rutile TiO₂, (Al_Ti + V_O) complex, charge 0, spin 1/2, about C1 symmetry, nucleus: Ti with 6 O at 1.86 to 2.04 Å, 2.8 Å from the atom with the most spin
functional: r2SCAN on HSE06 geometries
remark: hardly checked against measurements for such a metal; much of the isotropic part may be the PAW potential's error; the orbital term is left out, and may be large; in a test radical the isotropic part was over 25% off the all-electron value
⁴⁷Ti Fermi contact term a_iso: 3.18 MHz